First-principles data

When the (Cuᵢ + N_O) complex in quartz (SiO₂) (P3₂21, No. 154) (in its lowest form at each charge) is calculated with r2SCAN meta-GGA (remark: not checked against measurements), the relaxation volume of the defect with charge 0 is 16.5 Å3, the biaxial strain coefficient of the formation energy, (001) plane, tensile strain positive, charge state q = 0 is -81 meV/%, the strain derivative of the defect formation energy for uniaxial stress along [100] (tensile strain positive), charge state 0, minimum over defect orientations is -38 meV/% and the strain sensitivity of the defect formation energy under [100] uniaxial tensile stress, signed maximum over orientations (q = 0) is -31 meV/%. When the (Ga_In + F_O) complex in bixbyite In₂O₃ (charge +1, on the In site with 6 O at 2.13 to 2.23 Å, atom: Ga with 5 O at 1.90 to 2.09 Å, part of the defect) is calculated with HSE06 ΔSCF on r²SCAN geometries (remark: such values missed their lab check, which had only other elements), the Ga 2p core-level binding energy shift relative to substitutional Ga on the In site in charge state 0 is 0.58 eV. When the reaction O-H* + Hf(MeCp)2Me(OMe) → O-Hf(MeCp)2Me* + MeOH (Hf(MeCp)2Me(OMe) = methoxo(methyl)bis(methylcyclopentadienyl)hafnium) on OH-terminated amorphous TiO₂ (4.1 OH nm⁻²) (1.46 nm² cell) is calculated with ωB97M-V//r²SCAN+rVV10 (remark: not checked against measurements; one patch of a glass that a learned potential made), the energy of the adsorbed products relative to the separated reactants is -1.61 eV, the overall reaction energy, separated reactants to separated products is -1.26 eV and the desorption energy of the gaseous by-product is 0.34 eV. When the reaction Sr* + 2 F* + Zn(C2H5)2(g) → Sr vacancy + SrF(C2H5)(g) + ZnF(C2H5)(g) at a top Sr atom (originally bonded to 7 F) on SrF₂ (111) surface (1.29 nm² cell) is calculated with RPBE//r²SCAN+rVV10 (remark: r2SCAN+rVV10 missed its lab check on which materials etch), the overall reaction energy per removed atom is 6.63 eV. We ran HISS on a Si dangling bond (backed by two Ge and one Si) with Sb in place of the Si near the interface of HfO2/SiO2 on Si0.75Ge0.25(001) strained to Si (0.6 Å into the Si0.75Ge0.25 from interface 4, the lower (001) face of Si0.75Ge0.25 against SiO2) (remark: one site in one model; shallow levels aren't counted) and found that its stable charge state across the Si₀.₇₅Ge₀.₂₅ band gap is 0.00 e. We ran transition-state theory on rev-vdW-DF2//r²SCAN+rVV10 on the reaction Si(OH)(OtBu)3 → C12H27O4Si* + H* (by C-H scission; Si(OH)(OtBu)3 = tris(tert-butoxy)(hydroxy)silane) on clean tungsten (110) surface (1.13 nm² cell, gas at 10 Pa) (remark: this method missed its lab check on sticking probabilities; crowded by its periodic images; the adsorbed molecule has a nearly broken bond; with estimated vibrations) and found that its k_B T² d ln k/dT for the reaction from the adsorbed state at 250 °C is 0.40 eV and its log10(k/s⁻¹) from the adsorbed state at 250 °C is 8.9. When gaseous WO2Me2 (name: dimethyldioxotungsten) is calculated with CCSD(T)//ωB97X-D3(BJ) (remark: not checked against measurements), the VIE is 11.06 eV, the adiabatic ionization energy (AIE) is 10.42 eV, the electron affinity at the fixed neutral geometry is 0.63 eV, the EA (adiabatic) is 1.22 eV and the vertical photodetachment energy of the anion is 1.78 eV. When cyclo[CH(O)CHCHCHCHCH]* → C₆H₆* + O* on Mo(111) is calculated with harmonic transition-state theory on RPBE//rev-vdW-DF2, the log10(k_f/s⁻¹) at 200 °C is 8.6, the log10(k_f/s⁻¹) at 300 °C is 9.4, the log10(k_f/s⁻¹) at 400 °C is 9.9 and the log10 of the reverse rate coefficient in s⁻¹ per surface site at 300 °C, for unit coverages of the reacting species is -1.4. When ZB Al₀.₇₅Sc₀.₂₅N containing 2.08% lutetium (cation basis) (stress-free, one quasi-random Al35Sc12LuN48 cell) is calculated with DFT-LDA (remark: not checked against measurements), the energy referenced to the wurtzite polymorph is 102.8 meV per formula unit. When a Zn atom (bonded to 4 O; 2.82 Å from the defect) at an O vacancy (charge 0; the missing O was bonded to 1 In, 1 Ga and 1 Zn; nearest metals Ga at 1.6 Å, In at 2.4 Å, Zn at 2.5 Å, Zn at 2.8 Å and In at 3.0 Å) in a-InGaZnO₄ (cooling rate 270 K/ps) is calculated with HSE06 on r²SCAN geometries (remark: such values missed their lab check; a learned potential made the glass; it may ionize in a larger cell), the nuclear quadrupole coupling constant C_Q of ⁶⁷Zn is -23.2 MHz. We ran r²SCAN+rVV10 with HSE06 band edges on the point defect Rh_W in 2H-WS₂ (remark: less sure for a partly filled d or f shell; a charge may not be stable; a lower state may be missing) and found that its (-/2-) defect level above the top of the valence band is 1.50 eV and its (-/2-) defect level below the bottom of the conduction band is 0.08 eV. When wurtzite Al₀.₇₅Sc₀.₂₅N:O with 12.5% anion-site substitution and 4.17% of cation sites vacant for charge compensation (stress-free, one quasi-random Al34Sc12N42O6 cell) is calculated with DFT-LDA, the static dielectric tensor component ε_11 = ε_22 at constant strain (3 ∥ c) is 9.06 and the ε_∥(0) for E ∥ c at fixed strain is 12.17. We ran optB88-vdW//rev-vdW-DF2 on the elementary step CH₂CHCHC* + * → CHCHCHC* + H* on tetragonal WSi₂(112) with Si termination (remark: the same calculation in rev-vdW-DF2 missed its lab check; the surface itself rearranges) and found that its activation barrier relative to the adsorbed reactant is 1.46 eV. When F on O's site in amorphous In-Ga-Zn oxide (In:Ga:Zn = 5:1:3) (at an O site originally bonded to In at 2.07 Å, Zn at 2.15 Å, In at 2.23 Å, In at 2.34 Å) is calculated with HSE06 (relaxed in HSE06) (remark: a learned potential made the glass; not checked against measurements; one site in one model; may include the glass's own relaxation; includes a lasting rearrangement of the glass), the (+/-) defect level below the bottom of the conduction band is -1.00 eV. When the reaction O-[C3H9Si]* + Hf(NMe2)4 → O-Hf(NMe2)3* + [C3H9Si]NMe2 (Hf(NMe2)4 = tetrakis(dimethylamido)hafnium) at a full inhibitor layer of methoxytrimethylsilane (bound by SiMe3(OMe) + H* → SiC3H9* + CH4O; 2.5 per nm²) on amorphous HfO2 with 6.7 OH per nm² (1.19 nm² cell, gas at 10 Pa) is calculated with transition-state theory on ωB97M-V//r²SCAN+rVV10 (remark: not checked against measurements; an unconfirmed saddle; one patch of a glass that a learned potential made; other bonds change too; with estimated vibrations), the lg(r_net / s⁻¹) per site, competing pathways excluded, T = 150 °C is -17.6, the lg(r_net / s⁻¹) per site, competing pathways excluded, T = 250 °C is -15.8 and the lg(r_net / s⁻¹) per site, competing pathways excluded, T = 350 °C is -14.5. We ran scalar-relativistic r²SCAN on an isolated system of one neutral phosphorus atom and one neutral cobalt atom (lowest electronic state found, spin-unrestricted) and found that its net unpaired electron count at an internuclear distance of 1.1 Å is 2, its net unpaired electron count at an internuclear distance of 1.2 Å is 2, its net unpaired electron count at an internuclear distance of 1.3 Å is 0.00, its net unpaired electron count at an internuclear distance of 1.4 Å is 0.00, its net unpaired electron count at an internuclear distance of 1.5 Å is 0.00 and its net unpaired electron count at an internuclear distance of 1.6 Å is 2. When the second transition state in the aqueous cleavage of the Si-H bond of Si(SiH3)(NH2)(OH)-H (a cluster model of silicon with nitrogen) by HF2⁻ (3 further explicit waters, etchant at 1 mol/L, associative path; at this point: Si-O forms and H transfer) is calculated with B3LYP-D4/C-PCM, the Si–H_LG distance (LG: leaving group) is 1.494 Å, the abs(ν_imag) is 89 cm⁻¹, the forming Si–O bond distance is 2.450 Å and the forming bond–leaving group bond angle is 76 °. When O vacancy with added N near the amorphous HfO₂/amorphous InGaZn₄O₇ interface (0.2 Å into the amorphous HfO2 from interface 1) is calculated with TASK (remark: one site in one model; the glass itself may hold the carrier; includes a wider rearrangement of the stack; the same calculation in HSE06 missed its lab check), the E_t − E_v (+3/+2), a-InGaZn₄O₇ is 0.30 eV and the E_t − E_v (+1/-1), a-InGaZn₄O₇ is 0.92 eV. When the gas-phase dissociative ionization e⁻ + SiCl3(NHtBu) → SiCl3⁺ + NHtBu + 2 e⁻ is calculated with r²SCAN-D4//ωB97X-D3(BJ) (remark: not checked against measurements), the thermodynamic threshold energy at 0 K is 12.10 eV. We ran HISS on O vacancy with added H near the amorphous HfO₂/amorphous In₂O₃ interface (5.4 Å into the amorphous HfO2 from interface 1) (remark: one site in one model; shallow levels aren't counted; the passivant doesn't stay bonded at the defect; includes a wider rearrangement of the stack) and found that its stable charge state across the a-In₂O₃ band gap is 3 e. We ran r²SCAN on r²SCAN+rVV10 geometries on a Hf atom (in HfI3; bonded to 3 I, and to Cl of the surface) of reacted HfI4 (split into ClHfI3 (with Cl from the slab, with no bond to the surface) and I (on Si)) on Si(100)-(2×1), with one Cl on each dimer atom (coverage 0.85 per nm²) (remark: other products may be lower) and found that its Bader charge on Hf in the ground state is 2.03 e, its net Bader charge of the core-ionized hafnium atom, core-hole charge included is 1.81 e and its core-hole-induced increase in the adsorbate's Bader electron count (overestimates CT) is 0.29. When the twin boundary on the (413) plane in C11b MoSi₂ is calculated with DFT (PBEsol) (remark: not checked against measurements), the work of separation is 3.37 J/m². We ran DFT (PBEsol) on interstitial Si in wurtzite ZnO (P63mc) (in the lowest form on its migration path) (remark: a rival form or path lies close; not checked against measurements) and found that its ΔV_rel (q = +4, E_F = E_V) is 21.6 Å3 and its relaxation volume in charge state +4 with the Fermi level at the conduction band minimum is 27.9 Å3. When the reaction HCOOH* → COOH* + H* on Ru(10-15) is calculated with rev-vdW-DF2 (remark: not checked against measurements), the reaction energy with each species adsorbed separately is -0.53 eV. We ran PBEsol + Boltzmann transport with a constant relaxation time on tetragonal Pt₂Si (r2SCAN structure) (remark: the same calculation in r2SCAN missed its lab check on Hall coefficients for a constant mean free path; the mean Hall coefficient's sign depends on the scattering that is assumed; so anisotropic that a polycrystal's value can lie far from the mean) and found that its ordinary R_H at 295 K (H ∥ a, low-field limit, negative if electron-like) is -0.637 ×10⁻¹⁰ m³/C, its low-field ordinary Hall coefficient R_H at 295 K for B ∥ c is 0.599 ×10⁻¹⁰ m³/C and its 295 K ordinary Hall coeff. (low field, avg. over directions, − for electrons, + for holes) is -0.225 ×10⁻¹⁰ m³/C. When the reaction N-H* + Hf(NMe2)4 → N-Hf(NMe2)3* + HNMe2 (Hf(NMe2)4 = tetrakis(dimethylamido)hafnium) at a full inhibitor layer of 2,2,6,6-tetramethyl-3,5-heptanedione (enol) (bound by Hthd + NH2* → C11H19O2* + NH3; 1.7 per nm²), less one molecule per cell, on amorphous Si3N4 with 4.3 NH2 and 4.3 NH per nm² (1.16 nm² cell, gas at 10 Pa) is calculated with transition-state theory on rev-vdW-DF2//r²SCAN+rVV10 (remark: not checked against measurements; its edge-sharing tetrahedra may be unusually reactive; one patch of a glass that a learned potential made; the reference layer relaxed to a lower form; the slab has a lower form; with estimated vibrations), the k_B T² d ln k/dT for the reaction from the adsorbed state at 250 °C is 1.16 eV, the log10(k/s⁻¹) from the adsorbed state at 250 °C is -3.8, the decadic logarithm of the reverse reaction rate constant, k in s⁻¹, at 250 °C is 4.2 and the log10 γ (γ = reaction probability per collision) at 250 °C is -15.0. When the gas-phase dissociation InH2Et⁺ → InH2⁺ + C2H5 is calculated with ωB97M-V//ωB97X-D3(BJ) (remark: not checked against measurements), the dissociation energy D_0 is 0.97 eV. We ran r²SCAN+rVV10 on the reaction BH3(g) + H* → BH2* + H2(g) (exchange with a surface group; the two bonds swap partners) at a surface Ge atom next to Si on Si(001)-(2×1):H (2.36 nm² cell) and found that its B-Ge bond length of the newly formed bond in the product is 1.96 Å. When the aqueous oxidation of the Si-H bond of Si(OSiH3)(SiH3)(OH)-H (a cluster model of silicon with oxygen) by H2O2 (3 further explicit waters, etchant at 1 mol/L, an alternative to the lowest path found, multistep oxidation) is calculated with ωB97M-V/C-PCM//B3LYP-D4 (remark: this method missed its lab check; probably too high, as this functional overestimates saddles with a long O-O bond), the largest free energy barrier at 25 °C measured from the reactants or any preceding minimum is 127.3 kJ mol⁻¹. We ran ωB97M-V//ωB97X-D3(BJ) on the dissociation of gaseous WSCl₃⁺ into WSCl₂ and Cl⁺ (remark: not checked against measurements; a ground state's spin is unsure) and found that its dissociation energy D_0 is 8.94 eV. When the reaction Ti(N(CH3)2)(Cp)* → Ti(N(CH3)2)* + (Cp)* on Al-terminated γ-TiAl(110) is calculated with harmonic transition-state theory on RPBE//rev-vdW-DF2 (remark: may include the slab's own magnetism), the log10(k_f/s⁻¹) at 200 °C is -6.5, the log10(k_f/s⁻¹) at 300 °C is -2.9, the log10(k_f/s⁻¹) at 400 °C is -0.4 and the log10 of the reverse rate coefficient in s⁻¹ per surface site at 300 °C, for unit coverages of the reacting species is 8.5. When the point defect Ru_Sc in Al₇ScN₈ (Cm, No. 8) (an ordered alloy) is calculated with G0W0 from r²SCAN + r²SCAN relaxation energies (remark: less sure for a partly filled d or f shell; the host's gap may be too narrow; not converged with the cell's size; not checked against measurements), the (2+/+) defect level above the top of the valence band is 1.50 eV and the (+/0) defect level above the top of the valence band is 3.37 eV.